Calculations on the initial uptake of HfCl4 after the inhibitor bis(dimethylamino)dimethylsilane (100 Pa; a full layer wherever it stays) on disordered RuO2 layer on Ru(0001), with 3.8 OH per nm² (a model of ruthenium's native oxide) versus amorphous SiO2 with 4.1 OH per nm² (precursor at 10 Pa) with transition-state theory on optB88-vdW//r2SCAN+rVV10 (no better than guessing on published processes) (remark: r2SCAN+rVV10 missed its lab check on sticking probabilities; first steps on ideal surfaces, not a film's selectivity; one patch of a glass that a learned potential made; the slab has a lower form; this approach missed its lab check on selectivity; uptake on SiO2 is rough; uptake on oxidised Ru is rough) yield a base-10 logarithm of the oxidized-Ru-to-SiO$_{2}$ uptake rate ratio at 150 °C of -0.5.